{"compound": "ScIn₂GaN₄", "space_group": "Cm, No. 8", "system": "-1.5% biaxial (001) strain at constant perpendicular cell length", "method": "DFT-PBEsol", "remark": "doubtful", "harmonic mean of the directional hole effective masses [m0]": 1.142}
{"compound": "GeSi₄", "space_group": "R3m, No. 160", "system": "(10-10) plane strained biaxially by +1%", "method": "DFT-PBEsol", "remark": "doubtful: the gap is so narrow that the bands may be inverted", "harmonic mean of the directional hole effective masses [m0]": 0.184}
{"compound": "W₄S₇Te", "space_group": "P3m1, No. 156", "system": "+1.5% [11-20] uniaxial strain", "method": "GFN1-xTB (tight binding)", "remark": "doubtful", "harmonic mean of the directional hole effective masses [m0]": 0.711}
{"compound": "YAlSi₂O₇", "space_group": "C2, No. 5", "method": "DFT-PBE", "remark": "doubtful", "harmonic mean of the directional hole effective masses [m0]": 2.721}
{"compound": "Zn₃GeO₄", "space_group": "R3m, No. 160", "method": "DFT (LDA)", "remark": "doubtful", "harmonic mean of the directional hole effective masses [m0]": 3.385}
{"compound": "TiSO₅", "space_group": "Pnma, No. 62", "system": "+3% [100]/[001] shear strain", "method": "r2SCAN+D3(BJ)", "remark": "doubtful", "harmonic mean of the directional hole effective masses [m0]": 1.620}
{"compound": "Pb4SSeTe2", "space_group": "Pmm2", "system": "-0.8% biaxial strain in the (001) plane", "method": "optB86b-vdW", "harmonic mean of the directional hole effective masses [m0]": 0.124}
{"compound": "glaserite-type K₃NaSe₂O₈", "space_group": "P-3m1, No. 164", "system": "-1.5% [1-100] uniaxial strain", "method": "SCAN", "remark": "doubtful", "harmonic mean of the directional hole effective masses [m0]": 5.203}